DFT results

Calculations on dimethylbis(methylcyclopentadienyl)hafnium adsorbed on amorphous HfO2 with 6.7 OH per 100 Å² of surface (simulation cell cross-section 1.19 nm²) with transition-state theory on optB88-vdW//r²SCAN+rVV10 (remark: not checked against measurements; crowded by its periodic images; one patch of a glass that a learned potential made) yield an Arrhenius activation energy for molecular desorption (250 °C) of 1.42 eV, a log10(k_des/s⁻¹) for molecular desorption at 150 °C of 1.1, a log10(k_des/s⁻¹) for molecular desorption at 250 °C of 4.4, a log10(k_des/s⁻¹) for molecular desorption at 350 °C of 6.6 and a log10(k_des/s⁻¹) for molecular desorption at 450 °C of 8.1.
With r²SCAN+rVV10, we obtain for the reaction [C6H6N]* + MoCl5 → Cl* + [C6H6N]MoCl4 at a full inhibitor layer of aniline (bound by aniline + OH* → C6H6N* + H2O; 2.7 per nm²) on amorphous TiO2 with 4.1 OH per 100 Å² of surface (simulation cell cross-section 1.46 nm²) (remark: not checked against measurements; in the adsorbed product the ligand only bridges to the surface; one patch of a glass that a learned potential made) an E(adsorbed products) − E(separated reactants) of -1.48 eV.
With PBE0-D3(BJ)//ωB97X-D3(BJ), we obtain for gaseous CoOBr2 (name: dibromooxocobalt) (remark: not checked against measurements) an ionisation energy (vertical) of 10.63 eV, an ionization energy (adiabatic, cation rearranged) of 9.23 eV and an E(neutral) − E(anion) with both at the neutral equilibrium geometry of 3.82 eV.
Calculations on In replacing Pb in Pb2ZrTiO6 (PZT 50/50) [R3m, No. 160] (site 3a, first coordination shell 9 × O, average site–O distance 2.77 Å) with r²SCAN with HSE06 band edges (remark: the host's gap is unsure; this method missed its lab check) yield a transition level ε(1+/1-) measured from the VBM of 2.30 eV and a transition level ε(1+/1-) measured down from the CBM of 1.58 eV.
With DD-PBE0 on HSE06 geometries, we obtain for a vacancy on the In sublattice neighboring Zn replacing In in bixbyite indium sesquioxide [Ia-3, No. 206] (charge -1, spin 1/2, on the In site with 6 O at a mean 2.18 Å and the In site with 6 O at a mean 2.19 Å, about C1 symmetry, nucleus: In with 6 O at 2.11 to 2.47 Å, 2.47 Å from the atom with the most spin) an e²Qq/h of ¹¹⁵In of 292 MHz and a net unpaired spin inside the atomic Voronoi polyhedron of -0.002 electrons.
Calculations on B replacing Si neighboring B replacing Si in 4H-silicon carbide (4H polytype, q = -1, S = 1/2, Si(h)–Si(h) sites, near-C1 symmetry) with r²SCAN on HSE06 geometries yield a summed spin population Σρ(B) of 0.03 electrons, a summed spin population Σρ(C) of 0.91 electrons and a summed spin population Σρ(Si) of 0.06 electrons.
With PBEsol ΔSCF on r²SCAN+rVV10 geometries, we obtain for a C atom (in C9H15Pt; bonded to 2 H and C, and to 2 Ru of the surface) of the adsorbed product of the step Pt(MeCp)Me3 → C9H15Pt* + H* (Pt(MeCp)Me3 dissociates at a C-H bond of the ring's methyl) on Ru(0001)-p(2×2)-O (θ = 1/4, hcp sites) (areal coverage of 0.99 per square nanometer) (remark: its lab check passed, but had no case like this; the product may have lower forms) a C 1s binding energy (referenced to the Fermi level, calibrated to one measured line) of 284.07 eV.
With HSE06, we obtain for CH on S's site in free-standing monolayer 2H-MoS2 (remark: the spin is unsure; such sites, shapes and spins missed their lab check) a net magnetic moment from spin at q = +1 of 0.0 Bohr magnetons.
With RPBE, we obtain for the Σ3 (11-1)//(-1-15) asymmetric [1-10] tilt boundary of a rock-salt TiN bicrystal (remark: not checked against measurements; a lower structure may exist) a GBE (grain boundary energy) of 2.092 J/m².
With ωB97X-D3(BJ), we obtain for gaseous ZrOI (name: iodooxozirconium) a q_Hirshfeld(Zr) of 0.65 e, a q_Hirshfeld(O) of -0.45 e, a q_Hirshfeld(I) of -0.20 e, a Hirshfeld atomic spin population of zirconium of 0.98, a Hirshfeld atomic spin population of oxygen of 0.00 and a Hirshfeld atomic spin population of iodine of 0.02.
With CCSD(T)//ωB97X-D3(BJ), we obtain for the process SnCl2I(g) + e⁻ → SnClI(g) + Cl⁺(g) + 2e⁻ (remark: not checked against measurements) a thermochemical threshold at 0 K of 14.84 eV.
With HISS, we obtain for near-interfacial O_i defect in an a-Al2O3/a-InGa3Zn2O8 stack (6.4 Å into the amorphous InGa3Zn2O8 from interface 2, bonded to 1 O at charge +2, bonded to 1 Ga + 2 In + 1 Zn at charge -2) (remark: one site in one model; shallow levels aren't counted; the defect moves or rebonds away from this site) a lowest-formation-energy charge state with the Fermi level at the valence band edge of amorphous InGa3Zn2O8 of 2 e and a stable defect charge for the Fermi level at the bottom of the conduction band of amorphous InGa3Zn2O8 of -2 e.
With r²SCAN ΔSCF on r²SCAN+rVV10 geometries, we obtain for a surface Co atom (bonded to 9 Co, and to Cl of the adsorbate; 0.1 Å above the adsorbate-free surface's top heavy atom; one of 3 alike) beside reacted AlMe2Cl (split into CH3Al (on Co), CH3 (on Co) and Cl (on Co)) on bare (0001)-oriented cobalt surface (areal coverage of 1.19 per square nanometer) (remark: its lab check passed, but had no case like this; other products may be lower; about the mean of a spin-split line) a Co 2p3/2 binding energy shift relative to the substrate peak of -0.15 eV, a Co 2p3/2 BE shift from the substrate line (initial-state part only) of -0.15 eV and a final-state relaxation term in BE(Co 2p3/2) − BE(substrate Co 2p3/2) of 0.00 eV.
With r²SCAN with spin–orbit coupling, we obtain for TiRh3 [Pm-3m] (r2SCAN structure) a ρ₀λ product (constant mean free path approximation) of 7.16 ×10⁻¹⁶ Ω m².
Calculations on solid Al(C7H13N2)(Me)2 (C7H13N2 has SMILES CN=C(C)C=C(C)[N-]C) (molecular crystal, space group Pmmn, 2 formula units per primitive cell) with PBE0-D4//rev-vdW-DF2 (remark: the same calculation in rev-vdW-DF2 missed its lab check on differences between like compounds) yield a static sublimation energy without vibrational contributions of 92.6 kJ mol⁻¹, a Δ_subH at 298 K of 87.5 kJ mol⁻¹ and a ΔE_disp (D4 part of the static sublimation energy) of 91.1 kJ mol⁻¹.
With HSE06 on r²SCAN+rVV10 geometries, we obtain for 6.25 cat% La-doped polar orthorhombic ZrO2 (Pca21) with charge-compensating vacancies on 1.56% of the oxygen sites and dopants sequentially filling neighboring cation layers perpendicular to the c axis (zero stress, Zr30La2O63 supercell, homogeneous switching via Pbcm with O atoms crossing the cation planes) (remark: not checked against measurements) a polarization switching barrier of 138.1 meV per formula unit.
With r2SCAN, we obtain for a Zn atom (bonded to 4 O; 3.10 Å from the defect) at interstitial H (charge -1; as a hydroxyl; nearest metals Zn at 2.5 Å, In at 2.7 Å, In at 2.7 Å, Zn at 3.1 Å and In at 3.3 Å) in low-density amorphous InGaZnO4 (5.24 g/cm³) (remark: not checked against measurements; a learned potential made the glass; it may ionize in a larger cell; metals trap two of the electrons, and in HSE06 such forms are almost never as stable as charge +1; includes a lasting rearrangement of the glass; without the cell's charged background, about 0.2 eV higher per unit of positive charge; with the core hole its sign may differ) a Zn 1s XPS binding energy shift (initial-state approximation) referenced to the mean of all Zn sites in the defect-free film of -0.25 eV and an initial-state Zn 1s core-level binding energy shift relative to the same atom in the defect-free structure of -0.13 eV.
Calculations on Hf-doped layered hexagonal Al0.67Sc0.33N with charge-compensating cation vacancies (Hf on 12.5%, vacancies on 4.17% of cation sites), layers held flat (zero external stress, random alloy modelled by one Al24Sc16Hf6N48 SQS) with PBEsol (remark: not checked against measurements) yield a relative energy (wurtzite phase = 0) of 14.8 meV per formula unit.
With PBE0-D3(BJ)/SMD//B3LYP-D4, we obtain for Si–H bond cleavage in the silicon cluster model SiH2(SiH3)-H by HF2⁻ in aqueous solution (with 3 extra explicit water molecules and 1 M etchant, via an associative route) (remark: this method missed its lab check; the change with temperature is unreliable) a log10 of the Eyring rate constant per bond (s⁻¹) at 80 °C and 1 M etchant of 0.9.
Calculations on a slab model of the monoclinic ZrO2 (-111) surface (P21/c, free-standing, 8 cation layers) (lateral cell dimensions optimized, as-cut areas used, no adsorbates) with r²SCAN+rVV10 (remark: not checked against measurements) yield an effective coordination number in cation layer 1 from the surface, averaged over both faces of 5.8, an effective coordination number in cation layer 2 from the surface, averaged over both faces of 6.8, an effective coordination number in cation layer 3 from the surface, averaged over both faces of 6.8 and an effective coordination number in cation layer 4 from the surface, averaged over both faces of 6.8.
Calculations on Rh substituting for Al at the asymmetric 52.2° grain boundary (3 -4 0)/(2 -11 10) (Σ75) in CsCl-type RhAl (lowest arrangement found, 1.5 antisite atoms per nm²) with LAK + Landauer transport (remark: the same calculation in r2SCAN missed its lab check on pure metals' clean boundaries) yield a RA of 4.80 fΩ m², a mean electron reflection probability for incidence from the (3 -4 0) grain of 66.2 %, a mean electron reflection probability for incidence from the (2 -11 10) grain of 65.9 % and a G/A (Landauer) of 0.1376 ×10¹⁵ S/m².
Calculations on a C atom (bonded to H and 2 O, and to Ni of the surface) of intact adsorbed HCOOH on bare (110) face of NiAl (areal coverage of 1.08 per square nanometer) with RPBE ΔSCF on r²SCAN+rVV10 geometries (remark: not checked against measurements) yield a ΔEB(C 1s) with Φ of the adsorbate-free surface added, referenced to the C site bonded to H and 2 O in gaseous HCOOH of -4.71 eV.
Calculations on a Hf atom (bonded to 5 O at 1.92 to 2.19 Å; 0.5 Å into the amorphous SiO2 from the SiO2/HfO2 interface nearest the channel's upper face) in a stack of HfO2/SiO2 on Si(001) (model 2) with HSE06 ΔSCF (remark: atoms' shifts narrowly missed their lab check; one small model of the interface; a final state kept from drawing electrons into an empty level; the frozen core made Hf's shifts 21% too large in test molecules; includes this model's interface dipole) yield a Hf 4f core-level shift with respect to the mean binding energy in the a-HfO2 interior of 0.85 eV.
With PBEsol on HSE06 geometries, we obtain for an O vacancy (charge +2; 0.3 Å into the amorphous Al2O3 from the interface; nearest its centre are O at 0.2 Å, Al at 1.7 Å and Hf at 2.1 Å) in a stack of bilayer of a-HfO2 on top of a-Al2O3 (remark: atoms' shifts narrowly missed their lab check; one small model of the interface; includes a wider rearrangement of the stack; atoms move off their sites; the defect has rebonded away from its first site) a defect-induced O 1s core-level binding-energy shift without final-state effects, for an individual atom 0.2 Å from the defect centre of 0.19 eV, a defect-induced Al 2p core-level binding-energy shift without final-state effects, for an individual atom 1.7 Å from the defect centre of 0.46 eV, a defect-induced Hf 4f core-level binding-energy shift without final-state effects, for an individual atom 2.1 Å from the defect centre of 0.07 eV, a defect-induced Hf 4f core-level binding-energy shift without final-state effects, for an individual atom 2.2 Å from the defect centre of 0.68 eV, a defect-induced O 1s core-level binding energy shift (initial-state approximation, single atom at 2.4 Å from the defect centre, lower-valued of 2 groups there) of -0.06 eV and a defect-induced ΔEB(O 1s) (initial state, one atom 2.4 Å from the defect center, higher of 2 distinct values there) of 0.81 eV.